Calculated properties

According to HSE06 + Boltzmann transport with a constant mean free path, hexagonal LiPt3B [P-62m, #189] (at the r2SCAN equilibrium geometry) (remark: the same calculation in r2SCAN missed its lab check; so anisotropic that a polycrystal's value can lie far from the mean) has an ordinary weak-field Hall coefficient at 295 K (negative if electron-like) (field along a) of 0.980 ×10⁻¹⁰ m³/C, an ordinary weak-field Hall coefficient at 295 K (negative if electron-like) (field along c) of -7.88 ×10⁻¹⁰ m³/C and an ordinary weak-field Hall coefficient at 295 K (negative if electron-like) (averaged over directions) of -1.97 ×10⁻¹⁰ m³/C.

According to r²SCAN+SOC + Boltzmann transport with a constant relaxation time, CsCl-type rhodium aluminide (at the r2SCAN equilibrium geometry) (remark: the same calculation in r2SCAN missed its lab check on Hall coefficients for a constant mean free path; the mean Hall coefficient's sign depends on the scattering that is assumed) has an ordinary weak-field Hall coefficient at 295 K (negative if electron-like) of 1.18 ×10⁻¹⁰ m³/C.

According to r²SCAN+SOC + Boltzmann transport with a constant mean free path, orthorhombic ScIrGe [Pnma, #62] (r²SCAN geometry, b < a < c setting) (remark: the same calculation in r2SCAN missed its lab check; the mean Hall coefficient's sign depends on the scattering that is assumed) has an ordinary weak-field Hall coefficient at 295 K (negative if electron-like) (field along a) of 19.0 ×10⁻¹⁰ m³/C, an ordinary weak-field Hall coefficient at 295 K (negative if electron-like) (field along b) of -1.09 ×10⁻¹⁰ m³/C, an ordinary weak-field Hall coefficient at 295 K (negative if electron-like) (field along c) of -26.9 ×10⁻¹⁰ m³/C and an ordinary weak-field Hall coefficient at 295 K (negative if electron-like) (averaged over directions) of -2.98 ×10⁻¹⁰ m³/C.

At the r²SCAN+SOC + Boltzmann transport with a constant relaxation time level, LaAu [Cmcm] (r2SCAN structure, axes a < c < b) (remark: the same calculation in r2SCAN missed its lab check on Hall coefficients for a constant mean free path; the mean Hall coefficient's sign depends on the scattering that is assumed) shows an ordinary weak-field Hall coefficient at 295 K (negative if electron-like) (field along a) of -1.56 ×10⁻¹⁰ m³/C, an ordinary weak-field Hall coefficient at 295 K (negative if electron-like) (field along b) of -1.47 ×10⁻¹⁰ m³/C, an ordinary weak-field Hall coefficient at 295 K (negative if electron-like) (field along c) of -2.00 ×10⁻¹⁰ m³/C and an ordinary weak-field Hall coefficient at 295 K (negative if electron-like) (averaged over directions) of -1.68 ×10⁻¹⁰ m³/C.

According to r²SCAN+SOC + Boltzmann transport with a constant mean free path, monoclinic Ca2Pd2In [C2/c, #15] (r2SCAN-optimized geometry with lattice parameters b < c < a) (remark: the same calculation in r2SCAN missed its lab check; the mean Hall coefficient's sign depends on the scattering that is assumed) has an ordinary weak-field Hall coefficient at 295 K (negative if electron-like) (averaged over directions) of 1.32 ×10⁻¹⁰ m³/C.

According to LAK + Boltzmann transport with a constant mean free path, orthorhombic Li2BaSi [Pmmn, #59] (r2SCAN-relaxed structure, a < c < b) (remark: the same calculation in r2SCAN missed its lab check; its Fermi surface is small, so slight doping could change this greatly; the mean Hall coefficient's sign depends on the scattering that is assumed; so anisotropic that a polycrystal's value can lie far from the mean) has an ordinary weak-field Hall coefficient at 295 K (negative if electron-like) (field along a) of -263 ×10⁻¹⁰ m³/C, an ordinary weak-field Hall coefficient at 295 K (negative if electron-like) (field along b) of -499 ×10⁻¹⁰ m³/C, an ordinary weak-field Hall coefficient at 295 K (negative if electron-like) (field along c) of 981 ×10⁻¹⁰ m³/C and an ordinary weak-field Hall coefficient at 295 K (negative if electron-like) (averaged over directions) of 72.9 ×10⁻¹⁰ m³/C.

According to r²SCAN+SOC + Boltzmann transport with a constant relaxation time, CaBe2Ge2-type LaIr2Si2 (at the r2SCAN equilibrium geometry) (remark: the same calculation in r2SCAN missed its lab check on Hall coefficients for a constant mean free path; so anisotropic that a polycrystal's value can lie far from the mean) has an ordinary weak-field Hall coefficient at 295 K (negative if electron-like) (field along a) of 4.95 ×10⁻¹⁰ m³/C, an ordinary weak-field Hall coefficient at 295 K (negative if electron-like) (field along c) of -0.625 ×10⁻¹⁰ m³/C and an ordinary weak-field Hall coefficient at 295 K (negative if electron-like) (averaged over directions) of 3.09 ×10⁻¹⁰ m³/C.

At the PBEsol + Boltzmann transport with a constant relaxation time level, orthorhombic TaNiAs [Pnma, #62] (r²SCAN geometry, b < a < c setting) (remark: the same calculation in r2SCAN missed its lab check on Hall coefficients for a constant mean free path; a component's sign depends on the scattering that is assumed) shows an ordinary weak-field Hall coefficient at 295 K (negative if electron-like) (field along a) of 15.9 ×10⁻¹⁰ m³/C, an ordinary weak-field Hall coefficient at 295 K (negative if electron-like) (field along b) of 46.2 ×10⁻¹⁰ m³/C, an ordinary weak-field Hall coefficient at 295 K (negative if electron-like) (field along c) of -0.906 ×10⁻¹⁰ m³/C and an ordinary weak-field Hall coefficient at 295 K (negative if electron-like) (averaged over directions) of 20.4 ×10⁻¹⁰ m³/C.

At the r²SCAN + Boltzmann transport with a constant mean free path level, hexagonal ZrRhGa [P-62m, #189] (at the r2SCAN equilibrium geometry) (remark: this method missed its lab check; the bands' parts of the mean Hall coefficient nearly cancel, so unequal scattering could change even its sign; so anisotropic that a polycrystal's value can lie far from the mean) shows an ordinary weak-field Hall coefficient at 295 K (negative if electron-like) (field along a) of -1.85 ×10⁻¹⁰ m³/C, an ordinary weak-field Hall coefficient at 295 K (negative if electron-like) (field along c) of 6.36 ×10⁻¹⁰ m³/C and an ordinary weak-field Hall coefficient at 295 K (negative if electron-like) (averaged over directions) of 0.883 ×10⁻¹⁰ m³/C.

According to HSE06 + Boltzmann transport with a constant relaxation time, B2 ScZn (at the r2SCAN equilibrium geometry) (remark: the same calculation in r2SCAN missed its lab check on Hall coefficients for a constant mean free path; the mean Hall coefficient's sign depends on the scattering that is assumed) has an ordinary weak-field Hall coefficient at 295 K (negative if electron-like) of 1.13 ×10⁻¹⁰ m³/C.

At the r²SCAN+SOC + Boltzmann transport with a constant relaxation time level, hexagonal SrPtAs [P63/mmc, #194] (at the r2SCAN equilibrium geometry) (remark: the same calculation in r2SCAN missed its lab check on Hall coefficients for a constant mean free path; so anisotropic that a polycrystal's value can lie far from the mean) shows an ordinary weak-field Hall coefficient at 295 K (negative if electron-like) (field along a) of 3.08 ×10⁻¹⁰ m³/C, an ordinary weak-field Hall coefficient at 295 K (negative if electron-like) (field along c) of 5.33 ×10⁻¹⁰ m³/C and an ordinary weak-field Hall coefficient at 295 K (negative if electron-like) (averaged over directions) of 3.83 ×10⁻¹⁰ m³/C.

According to r²SCAN + Boltzmann transport with a constant relaxation time, orthorhombic IrCuAl2 [Cmme, #67] (r2SCAN-relaxed structure, a < c < b) (remark: this method missed its lab check on Hall coefficients for a constant mean free path; a component's sign depends on the scattering that is assumed; so anisotropic that a polycrystal's value can lie far from the mean) has an ordinary weak-field Hall coefficient at 295 K (negative if electron-like) (field along a) of 68.4 ×10⁻¹⁰ m³/C, an ordinary weak-field Hall coefficient at 295 K (negative if electron-like) (field along b) of 30.3 ×10⁻¹⁰ m³/C, an ordinary weak-field Hall coefficient at 295 K (negative if electron-like) (field along c) of 27.5 ×10⁻¹⁰ m³/C and an ordinary weak-field Hall coefficient at 295 K (negative if electron-like) (averaged over directions) of 42.1 ×10⁻¹⁰ m³/C.

According to r²SCAN + Boltzmann transport with a constant relaxation time, Ni2VAl [Fm-3m] (r2SCAN structure) (remark: this method missed its lab check on Hall coefficients for a constant mean free path; the lattice has imaginary phonons at 295 K in one or more functionals) has an ordinary weak-field Hall coefficient at 295 K (negative if electron-like) of 1.05 ×10⁻¹⁰ m³/C.

At the r²SCAN + Boltzmann transport with a constant mean free path level, tetragonal PdTl2 [I4/mcm, #140] (at the r2SCAN equilibrium geometry) (remark: this method missed its lab check; the mean Hall coefficient's sign depends on the scattering that is assumed; the bands' parts of the mean Hall coefficient nearly cancel, so unequal scattering could change even its sign) shows an ordinary weak-field Hall coefficient at 295 K (negative if electron-like) (field along a) of -1.20 ×10⁻¹⁰ m³/C, an ordinary weak-field Hall coefficient at 295 K (negative if electron-like) (field along c) of -1.64 ×10⁻¹⁰ m³/C and an ordinary weak-field Hall coefficient at 295 K (negative if electron-like) (averaged over directions) of -1.34 ×10⁻¹⁰ m³/C.

According to LAK + Boltzmann transport with a constant relaxation time, Y2Zn17 [R-3m] (r2SCAN structure) (remark: the same calculation in r2SCAN missed its lab check on Hall coefficients for a constant mean free path; the mean Hall coefficient's sign depends on the scattering that is assumed; may not be converged) has an ordinary weak-field Hall coefficient at 295 K (negative if electron-like) (field along a) of -1.12 ×10⁻¹⁰ m³/C, an ordinary weak-field Hall coefficient at 295 K (negative if electron-like) (field along c) of 0.296 ×10⁻¹⁰ m³/C and an ordinary weak-field Hall coefficient at 295 K (negative if electron-like) (averaged over directions) of -0.649 ×10⁻¹⁰ m³/C.

At the HSE06 + Boltzmann transport with a constant mean free path level, hexagonal LuPtIn [P-62m, #189] (at the r2SCAN equilibrium geometry) (remark: the same calculation in r2SCAN missed its lab check; so anisotropic that a polycrystal's value can lie far from the mean) shows an ordinary weak-field Hall coefficient at 295 K (negative if electron-like) (field along a) of 1.18 ×10⁻¹⁰ m³/C, an ordinary weak-field Hall coefficient at 295 K (negative if electron-like) (field along c) of 4.15 ×10⁻¹⁰ m³/C and an ordinary weak-field Hall coefficient at 295 K (negative if electron-like) (averaged over directions) of 2.17 ×10⁻¹⁰ m³/C.

At the LAK + Boltzmann transport with a constant relaxation time level, orthorhombic nickel digermanide (NiGe2) [Cmce, #64] (r2SCAN-optimized geometry, lattice parameters a > b > c) (remark: the same calculation in r2SCAN missed its lab check on Hall coefficients for a constant mean free path) shows an ordinary weak-field Hall coefficient at 295 K (negative if electron-like) (field along a) of 3.76 ×10⁻¹⁰ m³/C, an ordinary weak-field Hall coefficient at 295 K (negative if electron-like) (field along b) of -0.839 ×10⁻¹⁰ m³/C, an ordinary weak-field Hall coefficient at 295 K (negative if electron-like) (field along c) of -1.71 ×10⁻¹⁰ m³/C and an ordinary weak-field Hall coefficient at 295 K (negative if electron-like) (averaged over directions) of 0.406 ×10⁻¹⁰ m³/C.

According to r²SCAN+SOC + Boltzmann transport with a constant relaxation time, orthorhombic LuNiAl2 [Cmcm, #63] (r2SCAN-relaxed structure, a < c < b) (remark: the same calculation in r2SCAN missed its lab check on Hall coefficients for a constant mean free path; a component's sign depends on the scattering that is assumed; so anisotropic that a polycrystal's value can lie far from the mean) has an ordinary weak-field Hall coefficient at 295 K (negative if electron-like) (field along a) of -0.003 ×10⁻¹⁰ m³/C, an ordinary weak-field Hall coefficient at 295 K (negative if electron-like) (field along b) of 2.16 ×10⁻¹⁰ m³/C, an ordinary weak-field Hall coefficient at 295 K (negative if electron-like) (field along c) of 3.19 ×10⁻¹⁰ m³/C and an ordinary weak-field Hall coefficient at 295 K (negative if electron-like) (averaged over directions) of 1.78 ×10⁻¹⁰ m³/C.

At the HSE06 + Boltzmann transport with a constant relaxation time level, hexagonal Y3NiAl3Ge2 [P-62m, #189] (at the r2SCAN equilibrium geometry) (remark: the same calculation in r2SCAN missed its lab check on Hall coefficients for a constant mean free path; a component's sign depends on the scattering that is assumed) shows an ordinary weak-field Hall coefficient at 295 K (negative if electron-like) (field along a) of 0.492 ×10⁻¹⁰ m³/C, an ordinary weak-field Hall coefficient at 295 K (negative if electron-like) (field along c) of -1.53 ×10⁻¹⁰ m³/C and an ordinary weak-field Hall coefficient at 295 K (negative if electron-like) (averaged over directions) of -0.182 ×10⁻¹⁰ m³/C.

At the PBEsol + Boltzmann transport with a constant relaxation time level, monoclinic YNi2B2 [C2/c, #15] (r2SCAN-optimized geometry with lattice parameters b < c < a) (remark: the same calculation in r2SCAN missed its lab check on Hall coefficients for a constant mean free path; so anisotropic that a polycrystal's value can lie far from the mean) shows an ordinary weak-field Hall coefficient at 295 K (negative if electron-like) (averaged over directions) of 1.01 ×10⁻¹⁰ m³/C.

According to r²SCAN + Boltzmann transport with a constant relaxation time, hexagonal Zr3Cu4Si2 [P-62m, #189] (at the r2SCAN equilibrium geometry) (remark: this method missed its lab check on Hall coefficients for a constant mean free path; a component's sign depends on the scattering that is assumed) has an ordinary weak-field Hall coefficient at 295 K (negative if electron-like) (field along a) of -2.83 ×10⁻¹⁰ m³/C, an ordinary weak-field Hall coefficient at 295 K (negative if electron-like) (field along c) of 1.51 ×10⁻¹⁰ m³/C and an ordinary weak-field Hall coefficient at 295 K (negative if electron-like) (averaged over directions) of -1.38 ×10⁻¹⁰ m³/C.

According to r²SCAN+SOC + Boltzmann transport with a constant relaxation time, cubic Li2PdAl [F-43m, #216] (at the r2SCAN equilibrium geometry) (remark: the same calculation in r2SCAN missed its lab check on Hall coefficients for a constant mean free path; the mean Hall coefficient's sign depends on the scattering that is assumed) has an ordinary weak-field Hall coefficient at 295 K (negative if electron-like) of 0.478 ×10⁻¹⁰ m³/C.

According to PBEsol + Boltzmann transport with a constant mean free path, KNb4O5F [P4/mmm] (r2SCAN structure) (remark: the same calculation in r2SCAN missed its lab check; a component's sign depends on the scattering that is assumed; so anisotropic that a polycrystal's value can lie far from the mean) has an ordinary weak-field Hall coefficient at 295 K (negative if electron-like) (field along a) of -3.88 ×10⁻¹⁰ m³/C, an ordinary weak-field Hall coefficient at 295 K (negative if electron-like) (field along c) of -2.07 ×10⁻¹⁰ m³/C and an ordinary weak-field Hall coefficient at 295 K (negative if electron-like) (averaged over directions) of -3.28 ×10⁻¹⁰ m³/C.

At the LAK + Boltzmann transport with a constant relaxation time level, tetragonal La5Cu4P4O4Cl2 [I4/mmm, #139] (at the r2SCAN equilibrium geometry) (remark: the same calculation in r2SCAN missed its lab check on Hall coefficients for a constant mean free path; a component's sign depends on the scattering that is assumed; may not be converged; so anisotropic that a polycrystal's value can lie far from the mean; numerically unsure, as it hardly conducts in one direction) shows an ordinary weak-field Hall coefficient at 295 K (negative if electron-like) (field along a) of 149 ×10⁻¹⁰ m³/C, an ordinary weak-field Hall coefficient at 295 K (negative if electron-like) (field along c) of -1.27 ×10⁻¹⁰ m³/C and an ordinary weak-field Hall coefficient at 295 K (negative if electron-like) (averaged over directions) of 99.1 ×10⁻¹⁰ m³/C.

At the PBEsol + Boltzmann transport with a constant relaxation time level, tetragonal Sc3MgRu2 [P4/mmm, #123] (at the r2SCAN equilibrium geometry) (remark: the same calculation in r2SCAN missed its lab check on Hall coefficients for a constant mean free path) shows an ordinary weak-field Hall coefficient at 295 K (negative if electron-like) (field along a) of 2.28 ×10⁻¹⁰ m³/C, an ordinary weak-field Hall coefficient at 295 K (negative if electron-like) (field along c) of 0.333 ×10⁻¹⁰ m³/C and an ordinary weak-field Hall coefficient at 295 K (negative if electron-like) (averaged over directions) of 1.63 ×10⁻¹⁰ m³/C.

According to r²SCAN+SOC + Boltzmann transport with a constant relaxation time, cubic Li2RhIn [F-43m, #216] (at the r2SCAN equilibrium geometry) (remark: the same calculation in r2SCAN missed its lab check on Hall coefficients for a constant mean free path; the mean Hall coefficient's sign depends on the scattering that is assumed) has an ordinary weak-field Hall coefficient at 295 K (negative if electron-like) of 0.412 ×10⁻¹⁰ m³/C.

According to r²SCAN+SOC + Boltzmann transport with a constant mean free path, tetragonal Nb5Sb4 [I4/m, #87] (at the r2SCAN equilibrium geometry) (remark: the same calculation in r2SCAN missed its lab check) has an ordinary weak-field Hall coefficient at 295 K (negative if electron-like) (field along a) of -2.75 ×10⁻¹⁰ m³/C, an ordinary weak-field Hall coefficient at 295 K (negative if electron-like) (field along c) of -12.5 ×10⁻¹⁰ m³/C and an ordinary weak-field Hall coefficient at 295 K (negative if electron-like) (averaged over directions) of -6.01 ×10⁻¹⁰ m³/C.

At the PBEsol + Boltzmann transport with a constant relaxation time level, IrIn3 [Pnma] (r2SCAN structure, axes c < a < b) (remark: the same calculation in r2SCAN missed its lab check on Hall coefficients for a constant mean free path) shows an ordinary weak-field Hall coefficient at 295 K (negative if electron-like) (field along a) of 2.48 ×10⁻¹⁰ m³/C, an ordinary weak-field Hall coefficient at 295 K (negative if electron-like) (field along b) of 2.73 ×10⁻¹⁰ m³/C, an ordinary weak-field Hall coefficient at 295 K (negative if electron-like) (field along c) of 4.84 ×10⁻¹⁰ m³/C and an ordinary weak-field Hall coefficient at 295 K (negative if electron-like) (averaged over directions) of 3.35 ×10⁻¹⁰ m³/C.

At the r²SCAN+SOC + Boltzmann transport with a constant mean free path level, orthorhombic NbReSi [Ima2, #46] (after r2SCAN structural relaxation, unit cell with c < a < b) (remark: the same calculation in r2SCAN missed its lab check; the mean Hall coefficient's sign depends on the scattering that is assumed) shows an ordinary weak-field Hall coefficient at 295 K (negative if electron-like) (field along a) of 11.5 ×10⁻¹⁰ m³/C, an ordinary weak-field Hall coefficient at 295 K (negative if electron-like) (field along b) of -4.60 ×10⁻¹⁰ m³/C, an ordinary weak-field Hall coefficient at 295 K (negative if electron-like) (field along c) of 1.74 ×10⁻¹⁰ m³/C and an ordinary weak-field Hall coefficient at 295 K (negative if electron-like) (averaged over directions) of 2.89 ×10⁻¹⁰ m³/C.

According to r²SCAN + Boltzmann transport with a constant relaxation time, tetragonal LiGe [I41/a, #88] (at the r2SCAN equilibrium geometry) (remark: this method missed its lab check on Hall coefficients for a constant mean free path; its Fermi surface is small, so slight doping could change this greatly; a component's sign depends on the scattering that is assumed) has an ordinary weak-field Hall coefficient at 295 K (negative if electron-like) (field along a) of -55.7 ×10⁻¹⁰ m³/C, an ordinary weak-field Hall coefficient at 295 K (negative if electron-like) (field along c) of 23.4 ×10⁻¹⁰ m³/C and an ordinary weak-field Hall coefficient at 295 K (negative if electron-like) (averaged over directions) of -29.4 ×10⁻¹⁰ m³/C.

At the HSE06 + Boltzmann transport with a constant relaxation time level, orthorhombic Y3Zn11 [Immm, #71] (r2SCAN-relaxed structure, a < b < c) (remark: the same calculation in r2SCAN missed its lab check on Hall coefficients for a constant mean free path; a component's sign depends on the scattering that is assumed) shows an ordinary weak-field Hall coefficient at 295 K (negative if electron-like) (field along a) of 2.24 ×10⁻¹⁰ m³/C, an ordinary weak-field Hall coefficient at 295 K (negative if electron-like) (field along b) of -0.486 ×10⁻¹⁰ m³/C, an ordinary weak-field Hall coefficient at 295 K (negative if electron-like) (field along c) of 1.75 ×10⁻¹⁰ m³/C and an ordinary weak-field Hall coefficient at 295 K (negative if electron-like) (averaged over directions) of 1.17 ×10⁻¹⁰ m³/C.

At the r²SCAN+SOC + Boltzmann transport with a constant relaxation time level, Ca7Tl3N2 [Cmmm] (r2SCAN structure, axes c < a < b) (remark: the same calculation in r2SCAN missed its lab check on Hall coefficients for a constant mean free path; a component's sign depends on the scattering that is assumed; may not be converged; so anisotropic that a polycrystal's value can lie far from the mean) shows an ordinary weak-field Hall coefficient at 295 K (negative if electron-like) (field along a) of -0.369 ×10⁻¹⁰ m³/C, an ordinary weak-field Hall coefficient at 295 K (negative if electron-like) (field along b) of 0.320 ×10⁻¹⁰ m³/C, an ordinary weak-field Hall coefficient at 295 K (negative if electron-like) (field along c) of 14.4 ×10⁻¹⁰ m³/C and an ordinary weak-field Hall coefficient at 295 K (negative if electron-like) (averaged over directions) of 4.78 ×10⁻¹⁰ m³/C.